Calculated properties

Crystal	System	Theory	Remark	Result
bare monoclinic HfO2(001)	Ta atom (in Cl4Ta; bonded to 4 Cl, and to 2 O of the surface) of reacted TaCl5 (split into Cl4Ta (on Hf and O) and Cl (on Hf)), coverage 0.95 per nm²	r2SCAN ΔSCF on r2SCAN+rVV10 geometries	not checked against measurements; the surface is metastable, as it has a lower form; other products may be lower; less sure for a transition metal in a compound	core-level Ta 4f7/2 binding-energy shift (relative to Ta bonded to 5 Cl in gaseous TaCl5) -1.54 eV; initial-state part of the Ta 4f7/2 shift (relative to Ta bonded to 5 Cl in gaseous TaCl5) -0.39 eV; final-state (screening) part of the Ta 4f7/2 shift (relative to Ta bonded to 5 Cl in gaseous TaCl5) -1.15 eV
distorted, bare (100) slab of cubic TaN	surface Ta atom (bonded to 5 N, and to C of the adsorbate; 0.6 Å below the adsorbate-free surface's top heavy atom) beside intact adsorbed AlMe2Cl, 0.65 nm⁻² coverage	RPBE ΔSCF on r2SCAN+rVV10 geometries	its lab check passed, but had no case like this; the thin slab distorts; the surface is metastable, as it has a lower form; the slab is probably too thin, so it may be 0.4 eV off	core-level Ta 4f7/2 binding-energy shift (relative to the substrate's own line) -0.17 eV
amorphous Ta2O5 with 4.7 OH per nm²	surface Ta atom (bonded to 5 O, and to N of the adsorbate; 3.7 Å below the adsorbate-free surface's top heavy atom) beside intact adsorbed pyridine, coverage 0.79 per nm²	PBEsol ΔSCF on r2SCAN+rVV10 geometries	its lab check passed, but had no case like this; one small patch, and a learned potential made the glass; the surface is metastable, as it has a lower form; less sure for a transition metal in a compound	core-level Ta 4f7/2 binding-energy shift (relative to the substrate's own line) -0.27 eV